First-principles data

According to MS-PBEl, Se substituting for Al in NiAs-type AlP (space group P63/mmc) (1 in 18) has a density of states N(E) averaged over approximately E_F ± 0.4 eV of 0.089 states/eV per atom. At the HSE level, the (001) facet of WMg3N3 (space group No. 63) (6.6 Å slab) shows a density of states N(E) averaged over approximately E_F ± 0.2 eV of 0.205 states/eV per atom. According to GGA-PBEsol, HgMgSe2 (space group No. 33) has an average volume per atom of 27 Å³/atom. At the GGA-PBEsol level, Cd5STe4 (space group No. 8) (remark: doubtful: the gap is so narrow that the bands may be inverted) shows a m_e* of 0.05 m₀. At the HISS level, V2In (space group I4/mmm) shows a bulk modulus B of 158 GPa. At the HSE level, the (001) surface of YbPdZn (space group Pnma) (15.6 Å film) shows a density of states N(E) averaged over approximately E_F ± 0.2 eV of 0.374 states/eV per atom. At the PET-MAD-S 1.6 (machine-learned potential) level, Ta2LaSi2C (space group No. 123) shows an average volume per atom of 17 Å³/atom. According to PBEsol+DMFT, a thin film exposing the (100) face of Rh8Ru (~8 Å thick ({110} of the parent cubic lattice), outermost Rh replaced by Au) has a largest local d moment surviving at long times in the paramagnet of 0.390 Bohr magnetons, a maximum instantaneous local moment of a d shell of 1.665 Bohr magnetons and a mass enhancement m*/m of 1.256. According to HSE12s, the (001) facet of Cu8Co (space group No. 139) (5.3 Å slab) has a magnetic moment of 0.2 μ_B/atom. At the optB86b-vdW level, a neutral interstitial C atom (C_i) in PtIr3 (space group No. 139) (32-atom host supercell, Pt-rich regime) (remark: doubtful: it includes the strain energy of another functional's geometry) shows a ΔE_f of 2.4 eV. According to DFT-LDA, InGa3Te3S (space group P3m1) has a computed largest gap near E_F of 0.373 eV and a computed electronic gap between occupied and empty levels of 0.373 eV. At the PBEsol+DMFT level, Sn2Fe3Ge (space group No. 191) (remark: not the ground state) shows a largest local d moment surviving at long times in the paramagnet of 1.540 Bohr magnetons and a maximum instantaneous local moment of a d shell of 2.189 Bohr magnetons. According to HSE, the (100) surface of Mg2CdSe2Te (space group Cmc21) (13.0 Å film) has a mean nearest-neighbour distance of 2.583 Å, a slab thickness between the outermost nuclei of 11.39 Å and a shortest interatomic distance of 2.482 Å. According to r²SCAN, P substituting for As (next to 4 Al) in GaAl3N2As2 (space group P3m1) (1 in 8) has a density of states N(E) averaged over approximately E_F ± 0.4 eV of 0.091 states/eV per atom. At the PET-OMat-S (machine-learned potential) level, a neutral Se vacancy (VSe) (site 3 of 3) in Pt2Se3Te (space group No. 10) (24-atom host supercell, chemical potentials taken from the elemental phases) (remark: doubtful: it includes the strain energy of another functional's geometry) shows a ΔE_f of 1.8 eV. According to HSE, TiSr6O8 (space group No. 225) (remark: doubtful) has a hole effective mass m_h* harmonically averaged over directions of 1.269 m₀. According to GGA-PBEsol, a neutral Te vacancy (site 2 of 3) in BeHg6Te7 (space group R3) (28-atom cell, from the pure elements) has a ΔE_f of 2.1 eV. According to PET-OMat-S (machine-learned potential), Al2CuSe4 (space group No. 121) (remark: without LO-TO splitting) has a maximum zone-center phonon frequency (no LO-TO splitting) of 376 cm-1. According to GGA-PBEsol, Lu incorporated on the Y sublattice (LuY) in CuYMg (space group No. 189) (5.56% Lu doping) has a density of states N(E) averaged over approximately E_F ± 0.4 eV of 0.848 states/eV per atom. According to GGA-PBEsol, Ga substituting for Si in La5Si2Sb (space group Fmmm) (1 in 8) has a unit cell dimension a of 11.38 Å, a cell length b of 11.40 Å, a c of 13.98 Å, a mean dopant–nearest-neighbour distance of 2.716 Å and a per-atom volume change ΔV/V_0 of 0.180 %. According to r²SCAN, a neutral Ge vacancy (VGe) (next to 3 Si and 1 Sn) in SnGe3Si (space group No. 8) (30-atom host supercell, chemical potentials taken from the elemental phases) has a ΔE_f of 1.8 eV. At the GGA-PBEsol level, AgCoRu2 (space group No. 156) shows a polycrystalline longitudinal sound velocity of 5.589 km s⁻¹, a v_t (polycrystal) of 2.937 km s⁻¹ and a Debye temperature Θ_D from the average sound velocity of 410.3 K. At the GAM level, the (0001) facet of Al2Nb2Ti3 (space group No. 166) (20.0 Å slab) shows a WF of 3.1 eV. According to r²SCAN, a neutral Sr antisite on the Te site (SrTe) in SrTeO4 (strontium tellurate) (space group No. 15) (supercell of 24 atoms) has a total spin magnetic moment of the cell of 4 Bohr magnetons.